DFT results

r²SCAN gives Sb substituting for Si at the coincidence interface of tetragonal MoSi2(110) with Ti-terminated TiN(111) (one solute atom per 0.71 nm², matched at 4:9 surface cells, rotated by 0.1°, TiN strained by 0.9% and 0.6%) (remark: not checked against measurements; an idealized interface, with no sites tried inside the TiN) a solute binding energy at the most stable site relative to a substitutional site in bulk MoSi2, negative if bound of -0.50 eV.